Calculated properties

* monoclinic Ca5 P3 [C2/m], (131) facet: r2SCAN+rVV10 electron work function 2.5 eV
* V3SnC [Pm-3m], (310) surface: r²SCAN electron work function 4.1 eV
* tetragonal Co2 K1 S2 [I4/mmm], (001) facet: r²SCAN electron work function 1.1 eV
* orthorhombic Au3 Hg1 Nb2 V10 [Pmmm], (221) facet: GGA-PBEsol electron work function 4.3 eV
* cubic Fe1 Ru3 [Pm3̄m], (111) facet: r²SCAN electron work function 4.9 eV
* Hf3O [R-3c], (01-12) surface: r²SCAN electron work function 3.8 eV
* tetragonal Co1 Pd1 Sc1 Sn1 [P4/nmm], (113) facet: r²SCAN electron work function 3.9 eV
* orthorhombic Co₃B (tricobalt boride) [Cmcm], (011) facet: r²SCAN electron work function 4.9 eV